{"formula": "MoSe4", "sg": "P-1", "xc": "r²SCAN+rVV10", "volume per atom [Å^3/atom]": 24}
{"formula": "trigonal Sn24Si11P", "sg": "P-3, trigonal", "case": "no spin", "xc": "r2SCAN", "volume per atom [Å^3/atom]": 30}
{"formula": "tetragonal AgZn2(PO4)2", "sg": "I4cm, tetragonal", "xc": "r2SCAN", "volume per atom [Å^3/atom]": 15}
{"formula": "triclinic Ba2SmMgN3", "sg": "P-1, triclinic", "xc": "r2SCAN", "volume per atom [Å^3/atom]": 21}
{"formula": "orthorhombic ScFeAl", "sg": "Imma, orthorhombic", "xc": "r2SCAN", "volume per atom [Å^3/atom]": 16}
{"formula": "Y2Be2[B2O6(OH)](OH)3", "sg": "P21", "xc": "r²SCAN+rVV10", "volume per atom [Å^3/atom]": 8}
{"formula": "monoclinic Ge2NbO6", "sg": "Pc, monoclinic", "xc": "r2SCAN", "volume per atom [Å^3/atom]": 10}
{"formula": "InAl3O6", "sg": "C2/c", "xc": "r²SCAN+rVV10", "volume per atom [Å^3/atom]": 10}
{"formula": "HgZnF4", "sg": "I41/a", "xc": "r2SCAN", "volume per atom [Å^3/atom]": 13}
{"formula": "monoclinic InGe3N5", "sg": "Pm, monoclinic", "xc": "r2SCAN", "volume per atom [Å^3/atom]": 13}
{"formula": "rhombohedral Ti3Mo18Re6Se32", "sg": "R3, rhombohedral", "xc": "PBEsol", "volume per atom [Å^3/atom]": 20}
{"formula": "tetragonal Pa2AlC2", "sg": "I4/mmm, tetragonal", "xc": "PBEsol", "volume per atom [Å^3/atom]": 16}
{"formula": "trigonal SnGe2O5", "sg": "P-3, trigonal", "xc": "r²SCAN+rVV10", "volume per atom [Å^3/atom]": 12}
{"formula": "Sr8YV3O16", "sg": "P4/m", "xc": "r²SCAN+U", "volume per atom [Å^3/atom]": 14}
{"formula": "tetragonal K2Ag4CdF16", "sg": "P422, tetragonal", "xc": "HSE06", "volume per atom [Å^3/atom]": 16}
{"formula": "orthorhombic K2Ba2Fe3Ru5As4P4", "sg": "Cmm2, orthorhombic", "xc": "PBEsol", "volume per atom [Å^3/atom]": 19}
{"formula": "orthorhombic Y2TaS5", "sg": "Pnnm, orthorhombic", "xc": "r²SCAN+rVV10", "volume per atom [Å^3/atom]": 20}
{"formula": "orthorhombic LiScO2", "sg": "Pnma, orthorhombic", "xc": "r2SCAN", "volume per atom [Å^3/atom]": 10}
{"formula": "rhombohedral CrAuAl2", "sg": "R3m, rhombohedral", "xc": "r2SCAN", "volume per atom [Å^3/atom]": 17}
{"formula": "Co4Ni8Zn3Ga", "sg": "P4/mmm", "xc": "r2SCAN", "volume per atom [Å^3/atom]": 11}
{"formula": "rhombohedral HgAuTe2", "sg": "R-3m, rhombohedral", "xc": "r²SCAN+rVV10", "volume per atom [Å^3/atom]": 26}
{"formula": "cubic Nb15Fe16Sb16", "sg": "I-43m, cubic", "xc": "PBEsol", "volume per atom [Å^3/atom]": 17}
{"formula": "monoclinic NiZrSe5", "sg": "P21/m, monoclinic", "xc": "HSE06+D3", "volume per atom [Å^3/atom]": 21}
{"formula": "tetragonal Co4Rh5Be3", "sg": "P4/mmm, tetragonal", "xc": "PBEsol", "volume per atom [Å^3/atom]": 11}
{"formula": "FeAl2Ge", "sg": "I4mm", "xc": "r2SCAN", "volume per atom [Å^3/atom]": 17}
{"formula": "tetragonal BaSrZr2O6", "sg": "I-42m, tetragonal", "xc": "r2SCAN", "volume per atom [Å^3/atom]": 14}
{"formula": "hexagonal Zn2Ga2O5", "sg": "P63/mmc, hexagonal", "xc": "r2SCAN", "volume per atom [Å^3/atom]": 11}
{"formula": "trigonal Ag2ZnPtS4", "sg": "P3m1, trigonal", "xc": "r²SCAN+rVV10", "volume per atom [Å^3/atom]": 20}
{"formula": "monoclinic CoNi2Ge2", "sg": "P21/m, monoclinic", "xc": "r2SCAN", "volume per atom [Å^3/atom]": 13}
{"formula": "Nb2AlC MAX phase", "sg": "P63/mmc, hexagonal", "xc": "r2SCAN", "volume per atom [Å^3/atom]": 15}
{"formula": "orthorhombic AlTiTaN4", "sg": "Imma, orthorhombic", "xc": "r2SCAN", "volume per atom [Å^3/atom]": 11}
{"formula": "trigonal Fe2Co3Sn", "sg": "P-3m1, trigonal", "xc": "r2SCAN", "volume per atom [Å^3/atom]": 13}